| Crystal | Symmetry | Theory | Result |
|---|---|---|---|
| monoclinic ScPuO$_5$ | C2/c, no. 15 | r²SCAN shifted to the HSE06 gap | refractive index in the long-wavelength limit 2.32; clamped-ion dielectric permittivity ε(∞) 5.41; refractive index n (λ = 589 nm) 2.49; long-wavelength birefringence 0.301; birefringence (λ = 589 nm) 0.339; constringence 8.6 |
| orthorhombic MnNbVO$_6$ | Pca2$_1$, no. 29 | r²SCAN+U shifted to the HSE06 gap | refractive index in the long-wavelength limit 2.50; clamped-ion dielectric permittivity ε(∞) 6.23; refractive index n (λ = 589 nm) 2.81; long-wavelength birefringence 0.190; birefringence (λ = 589 nm) 0.248; absorption threshold for vertical transitions at α = 1 μm⁻¹ 2.30 eV |
| wurtz-stannite Li$_2$CdGeO$_4$ | - | r²SCAN shifted to the HSE06 gap | refractive index in the long-wavelength limit 1.78; clamped-ion dielectric permittivity ε(∞) 3.16; refractive index n (λ = 589 nm) 1.81; long-wavelength birefringence 0.018; birefringence (λ = 589 nm) 0.020; constringence 34 |
| triclinic Co(AsF$_6$)$_2$ | P$\bar{1}$, no. 2 | r²SCAN+U+rVV10 shifted to the HSE06 gap | refractive index in the long-wavelength limit 1.49; clamped-ion dielectric permittivity ε(∞) 2.22; refractive index n (λ = 589 nm) 1.50; long-wavelength birefringence 0.003; birefringence (λ = 589 nm) 0.003; constringence 76 |
| tetragonal AcMn$_2$PaO$_8$ | I$\bar{4}$, no. 82 | r²SCAN+U shifted to the HSE06 gap | refractive index in the long-wavelength limit 2.26; clamped-ion dielectric permittivity ε(∞) 5.09; refractive index n (λ = 589 nm) 2.39; long-wavelength birefringence 0.188; birefringence (λ = 589 nm) 0.227; absorption threshold for vertical transitions at α = 1 μm⁻¹ 2.77 eV |
| monoclinic Na$_6$Sn$_2$Se$_7$ | C2/c, no. 15 | r²SCAN+rVV10 shifted to the HSE06 gap | refractive index in the long-wavelength limit 2.24; clamped-ion dielectric permittivity ε(∞) 5.00; refractive index n (λ = 589 nm) 2.43; long-wavelength birefringence 0.104; birefringence (λ = 589 nm) 0.169; absorption threshold for vertical transitions at α = 1 μm⁻¹ 2.50 eV |
| rhombohedral Ba$_2$ZnTeO$_6$ | R$\bar{3}$m, no. 166 | r²SCAN shifted to the HSE06 gap | refractive index in the long-wavelength limit 1.94; clamped-ion dielectric permittivity ε(∞) 3.75; refractive index n (λ = 589 nm) 1.97; long-wavelength birefringence 0.005; birefringence (λ = 589 nm) 0.005; constringence 39 |
| triclinic C$_{14}$H$_9$LaN$_2$O$_{10}$ | P$\bar{1}$, no. 2 | r²SCAN+rVV10 shifted to the HSE06 gap | refractive index in the long-wavelength limit 1.86; clamped-ion dielectric permittivity ε(∞) 3.46; refractive index n (λ = 589 nm) 1.93; long-wavelength birefringence 0.491; birefringence (λ = 589 nm) 0.575; constringence 16 |
| trigonal WMoSe$_2$S$_2$ | P3m1, no. 156 | r²SCAN shifted to the HSE06 gap with spin–orbit coupling | refractive index in the long-wavelength limit 3.51; clamped-ion dielectric permittivity ε(∞) 12.3; refractive index n (λ = 589 nm) 4.36; long-wavelength birefringence 0.759; birefringence (λ = 589 nm) 1.503; absorption threshold for vertical transitions at α = 1 μm⁻¹ 1.71 eV |
| rhombohedral KNa$_4$Cl$_5$ | R$\bar{3}$m, no. 166 | r²SCAN shifted to the HSE06 gap | refractive index in the long-wavelength limit 1.58; clamped-ion dielectric permittivity ε(∞) 2.48; refractive index n (λ = 589 nm) 1.59; long-wavelength birefringence 0.002; birefringence (λ = 589 nm) 0.002; constringence 49 |
| monoclinic Rb$_2$Pm$_2$PaSe$_6$ | C2/m, no. 12 | r²SCAN+rVV10 shifted to the HSE06 gap | refractive index in the long-wavelength limit 2.18; clamped-ion dielectric permittivity ε(∞) 4.74; refractive index n (λ = 589 nm) 2.42; long-wavelength birefringence 0.178; birefringence (λ = 589 nm) 0.398; absorption threshold for vertical transitions at α = 1 μm⁻¹ 2.10 eV |
| orthorhombic Mg$_2$NbN$_3$ | Cmc2$_1$, no. 36 | r²SCAN shifted to the HSE06 gap | refractive index in the long-wavelength limit 2.30; clamped-ion dielectric permittivity ε(∞) 5.27; refractive index n (λ = 589 nm) 2.38; long-wavelength birefringence 0.098; birefringence (λ = 589 nm) 0.107; constringence 21 |